Simulation summary

amorphous ternary oxide containing gallium and zinc in a mole ratio of 1 to 1, O atom (neighbours Ga at 1.92 Å (which has 4 O), Ga at 1.92 Å (4 O), Zn at 2.14 Å (4 O), Zn at 2.15 Å (5 O); 5.27 Å from the defect) at an O vacancy holding one H (charge 0; as H on metal; the missing O was bonded to 2 Ga and 1 Zn; nearest metals Ga at 1.9 Å, Ga at 2.0 Å, Zn at 3.4 Å, Ga at 3.7 Å and Ga at 3.7 Å) by LAK on r2SCAN geometries (remark: not checked against measurements; a learned potential made the glass; this form is never the stable one in HSE06) => isotropic component of the ¹⁷O hyperfine tensor -78.6 MHz, principal ¹⁷O HFCC (smallest in magnitude) -71.0 MHz, ¹⁷O hyperfine principal value (intermediate in magnitude) -71.2 MHz, largest-magnitude principal value of the ¹⁷O hyperfine tensor -93.7 MHz
a-InGaZnO (In:Ga:Zn = 1:1:2), O atom (neighbours Zn at 2.02 Å (which has 4 O), Zn at 2.05 Å (4 O), Zn at 2.07 Å (5 O), In at 2.11 Å (5 O); 2.41 Å from the defect) at an O vacancy with one H 4.0 Å away (charge 0; as H on metal; the missing O was bonded to 2 In and 2 Zn; the metals nearest to the vacant site are Ga at 1.8 Å, In at 2.0 Å, Zn at 2.1 Å, Zn at 2.8 Å and Zn at 3.3 Å) by LAK on r2SCAN geometries (remark: not checked against measurements; a learned potential made the glass; this form is never the stable one in HSE06) => isotropic component of the ¹⁷O hyperfine tensor -27.0 MHz, principal ¹⁷O HFCC (smallest in magnitude) -17.7 MHz, ¹⁷O hyperfine principal value (intermediate in magnitude) -17.9 MHz, largest-magnitude principal value of the ¹⁷O hyperfine tensor -45.4 MHz
amorphous In-Ga oxide (In:Ga = 1:1), O atom (neighbours Ga at 1.83 Å (which has 3 O), In at 2.10 Å (6 O), In at 2.45 Å (6 O); 2.99 Å from the defect) at an O vacancy (charge +1; the missing O was bonded to 1 In and 2 Ga; nearest metals Ga at 1.6 Å, In at 2.1 Å, Ga at 2.8 Å, In at 3.4 Å and Ga at 3.5 Å) by LAK on r2SCAN geometries (remark: not checked against measurements; a learned potential made the glass) => isotropic component of the ¹⁷O hyperfine tensor -35.5 MHz, principal ¹⁷O HFCC (smallest in magnitude) -20.5 MHz, ¹⁷O hyperfine principal value (intermediate in magnitude) -21.0 MHz, largest-magnitude principal value of the ¹⁷O hyperfine tensor -65.1 MHz
a-InGaZnO (In:Ga:Zn = 2:3:1), O atom (neighbours Ga at 1.86 Å (which has 4 O), In at 2.10 Å (4 O), In at 2.27 Å (6 O); 3.09 Å from the defect) at an O vacancy with one H 3.0 Å away (charge 0; as H on metal; the missing O was bonded to 2 In, 1 Ga and 1 Zn; the metals nearest to the vacant site are In at 1.9 Å, In at 2.0 Å, In at 2.6 Å, In at 2.9 Å and In at 3.4 Å) by HSE06 on r2SCAN geometries (remark: not checked against measurements; a learned potential made the glass; the structure isn't a minimum in HSE06; this form is never the stable one in HSE06) => isotropic component of the ¹⁷O hyperfine tensor -75.0 MHz, principal ¹⁷O HFCC (smallest in magnitude) -58.0 MHz, ¹⁷O hyperfine principal value (intermediate in magnitude) -58.0 MHz, largest-magnitude principal value of the ¹⁷O hyperfine tensor -109 MHz
a-InGaZnO (In:Ga:Zn = 2:1:1), O atom (neighbours Ga at 1.88 Å (which has 5 O), In at 2.14 Å (6 O), In at 2.33 Å (6 O), In at 2.44 Å (4 O); 3.51 Å from the defect) at an O vacancy with one H 2.4 Å away (charge 0; as H on metal; the missing O was bonded to 1 In and 2 Ga; the metals nearest to the vacant site are In at 1.8 Å, In at 2.4 Å, Ga at 2.6 Å, Zn at 3.0 Å and Ga at 3.5 Å) by LAK on r2SCAN geometries (remark: not checked against measurements; a learned potential made the glass; this form is never the stable one in HSE06) => isotropic component of the ¹⁷O hyperfine tensor -35.4 MHz, principal ¹⁷O HFCC (smallest in magnitude) -29.0 MHz, ¹⁷O hyperfine principal value (intermediate in magnitude) -29.1 MHz, largest-magnitude principal value of the ¹⁷O hyperfine tensor -48.1 MHz
amorphous ternary oxide containing indium and gallium in a mole ratio of 2 to 1, O atom (neighbours Ga at 1.87 Å (which has 3 O), In at 2.14 Å (5 O), In at 2.25 Å (5 O), In at 2.33 Å (6 O); 2.59 Å from the defect) at an O vacancy (charge +1; the missing O was bonded to 2 In and 1 Ga; nearest metals Ga at 1.8 Å, In at 2.1 Å, In at 2.3 Å, In at 3.2 Å and Ga at 3.3 Å) by HSE06 on r2SCAN geometries (remark: not checked against measurements; a learned potential made the glass; the structure isn't a minimum in HSE06; it may ionize in a larger cell; this form is never the stable one in HSE06) => isotropic component of the ¹⁷O hyperfine tensor -71.7 MHz, principal ¹⁷O HFCC (smallest in magnitude) -61.5 MHz, ¹⁷O hyperfine principal value (intermediate in magnitude) -61.8 MHz, largest-magnitude principal value of the ¹⁷O hyperfine tensor -92.0 MHz
amorphous In-Ga-Zn oxide (In:Ga:Zn = 1:4:1), O atom (neighbours Ga at 1.84 Å (which has 4 O), Ga at 1.92 Å (5 O), In at 2.15 Å (4 O); 5.39 Å from the defect) at an O vacancy holding one H (charge 0; as H on metal; the missing O was bonded to 3 Ga and 1 Zn; nearest metals Ga at 1.7 Å, Ga at 1.9 Å, Ga at 2.5 Å, Zn at 2.7 Å and Ga at 3.6 Å) by LAK on r2SCAN geometries (remark: not checked against measurements; a learned potential made the glass; it may ionize in a larger cell; this form is never the stable one in HSE06) => isotropic component of the ¹⁷O hyperfine tensor -90.0 MHz, principal ¹⁷O HFCC (smallest in magnitude) -75.0 MHz, ¹⁷O hyperfine principal value (intermediate in magnitude) -75.0 MHz, largest-magnitude principal value of the ¹⁷O hyperfine tensor -120 MHz
amorphous InGaZnO4, O atom (neighbours Ga at 1.83 Å (which has 3 O), Ga at 1.87 Å (4 O), Zn at 2.12 Å (4 O); 2.51 Å from the defect) at an O vacancy holding one H (charge 0; as H on metal; the missing O was bonded to 1 In, 1 Ga and 2 Zn; nearest metals Zn at 2.0 Å, Zn at 2.0 Å, Ga at 2.5 Å, In at 2.6 Å and Ga at 3.3 Å) by r²SCAN (remark: not checked against measurements; a learned potential made the glass; this form is never the stable one in HSE06) => isotropic component of the ¹⁷O hyperfine tensor -61.3 MHz, principal ¹⁷O HFCC (smallest in magnitude) -44.1 MHz, ¹⁷O hyperfine principal value (intermediate in magnitude) -44.8 MHz, largest-magnitude principal value of the ¹⁷O hyperfine tensor -94.9 MHz